First-principles data

tetragonal ZrNaSe$_2$ [I4$_1$/amd] by DFT-r2SCAN => shear modulus of elasticity 34 GPa, modulus of elasticity 88 GPa
Bi2GaAsTe6 [P3m1] by r2SCAN+rVV10 => shear modulus of elasticity 17 GPa, modulus of elasticity 42 GPa
tetragonal Na$_4$TeO$_5$ [I4] by DFT-r2SCAN => theoretical band gap E$_g$ 2.4 eV
rhombohedral Pd$_7$Ru$_9$As$_{48}$ [R-3] by r2SCAN, at 300 K with vibrations => vibrationally corrected r²SCAN volume at 300 K 19.63 Å³/atom